Crystal; Case; Method; Remark; Transition-state energy relative to that on the clean surface, both referenced to the gas phase [eV]
the reaction Rh(hfac)(CO)2* → Rh(CO)2* + hfac* on Rh(111) precovered with 2.5 I per nm²; 1.57 nm² cell, hfac: hexafluoroacetylacetonate; rev-vdW-DF2; "this method missed its lab check on clean surfaces' barriers; the barrier may be too high, as the path starts above the reactants' lowest state; the clean surface's cell may differ in width"; 0.29
Al(CH3)3* → Al(CH3)2* + CH3* over IrAl(110) terminated by Al and Ir, F precoverage 9.8 nm⁻²; in-plane cell area 1.02 nm²; RPBE//rev-vdW-DF2; "the layer has a lower arrangement that the search missed; the surface itself rearranges; the layer rearranges into a higher form than its reference, and a lower one may exist; the search may have missed a lower arrangement of the layer; may include a further rebuilding of the surface; the clean surface was searched harder than the layer; an earlier saddle may be higher; the clean surface's value is doubtful; it binds differently on the clean surface"; 0.00
SiH2I2* → SiHI2* + H* on F-precovered, Si-terminated TaSi2(10-12) (15.7 F/nm²); in-plane cell area 1.53 nm²; r2SCAN+rVV10//rev-vdW-DF2; "the same calculation in rev-vdW-DF2 missed its lab check on clean surfaces' barriers; the layer has a lower arrangement that the search missed; the surface itself rearranges; the layer rearranges into a lower form than its reference; the search may have missed a lower arrangement of the layer; may include a further rebuilding of the surface; it binds differently on the clean surface; the clean surface's value is doubtful"; 1.78
step HCl* → Cl* + H* on the Si-terminated NbSi2(10-12) surface with a Cl precoverage of 9.1 nm⁻²; in-plane cell area 1.53 nm²; r2SCAN+rVV10//rev-vdW-DF2; "the same calculation in rev-vdW-DF2 missed its lab check on clean surfaces' barriers; the layer has a lower arrangement that the search missed; the surface itself rearranges; counts from the reactant's rearranged layer; the search may have missed a lower arrangement of the layer; may include a further rebuilding of the surface; the clean surface was searched harder than the layer; the clean surface's value is doubtful"; 0.95
H2* → 2 H* on Ru(0001) with 1.9 nm⁻² of preadsorbed Me-amd; 1.59 nm² cell, Me-amd: N,N'-dimethylacetamidinate; rev-vdW-DF2; "this method missed its lab check on clean surfaces' barriers; the clean surface's cell may differ in width"; 0.13
the reaction H2* → 2 H* on Si-terminated NiSi2(111) precovered with 7.8 Cl per nm²; 1.15 nm² cell; rev-vdW-DF2; "this method missed its lab check on clean surfaces' barriers; a stray imaginary mode, so a lower structure may lie near; DFT didn't follow the whole path; it binds differently on the clean surface"; 0.33
CH3CH2I* → CH2CH2I* + H* on Mo(110) precovered with 5.3 Br/nm²; in-plane cell area 1.12 nm²; r2SCAN+rVV10//rev-vdW-DF2; "the same calculation in rev-vdW-DF2 missed its lab check on clean surfaces' barriers; the layer rearranges into a higher form than its reference, and a lower one may exist; the clean surface's value is doubtful; the saddle is mainly another motion than the bond's breaking; further bonds break past the saddle"; 0.92
reaction Pt(CH3)3(Cp)* → Pt(CH3)3* + (Cp)* on Si-terminated PtSi(011) (axes b < a < c) precovered with 3.8 CH3 per nm²; in-plane cell area 1.58 nm²; optB88-vdW//rev-vdW-DF2; "the same calculation in rev-vdW-DF2 missed its lab check on clean surfaces' barriers; the barrier may be too high, as the path starts above the reactants' lowest state; the saddle has no imaginary mode on a rigid slab; the clean surface's value is doubtful; it binds differently on the clean surface; further bonds break past the saddle"; -0.43